hydroxylated α-cristobalite SiO2(101) (single silanols, 4.9 OH/nm²), band of the C-O stretch of CO bonded to Ru (the higher in wavenumber of 2 such; one mode per cell) at the reacting site after the step O-Ru(C5H5)(CO)2* + H2O → O-Ru(OH)(CO)2* + CpH (earlier: RuCpEt(CO)2 binds at O-H and loses Et as C2H6), 1.6 nm² surface cell
functional: rev-vdW-DF2
remark: not checked against measurements; the product may have lower forms
infrared intensity (per cell, field normal to the surface): 200 km/mol

pristine Si(100) in the p(2×2) asymmetric-dimer structure, band of the C-C stretch of CH3 bonded to C (mixed with the N-C stretch of CH2 bonded to C and N; the 3rd highest in wavenumber of 3 such; 2 modes per cell) at the reacting site after the step Hf(NEtMe)4 → Hf(NEtMe)3* + NEtMe*, 1.2 nm² surface cell
functional: DFT-PBEsol
remark: not checked against measurements; the product may have lower forms
infrared intensity (per cell, field normal to the surface): 13 km/mol

β-Si3N4(0001) with 6.0 NH2/nm² and 6.0 NH/nm², band of the symmetric N-H stretch of NH2 bonded to Hf (the lower in wavenumber of 2 such; one mode per cell) at the reacting site after the step N-HfCl2(NH2)* + NH3 → N-HfCl(NH2)2* + HCl (earlier: HfCl4 binds at N-H and loses Cl as HCl, then NH3 replaces the grafted group's Cl with NH2, releasing HCl), 1.5 nm² surface cell
functional: DFT-PBEsol
remark: not checked against measurements; the product may have lower forms
infrared intensity (per cell, field normal to the surface): 0.1 km/mol

amorphous InGaZnO4 with 6.9 OH/nm², band of the bend of OH bonded to Ga and In (mixed with the bend of NH bonded to C and Si; the lower in wavenumber of 2 such; one mode per cell) at the reacting site before the step O-H* + O-SiH2(NHtBu)* → (O)2SiH2* + tBuNH2 (earlier: SiH2(NHtBu)2 binds at O-H and loses NHtBu as tBuNH2), 1.2 nm² surface cell
functional: DFT-PBEsol
remark: not checked against measurements; one small patch, and a learned potential made the glass; rough, from few k-points
infrared intensity (per cell, summed over both in-plane directions): 95 km/mol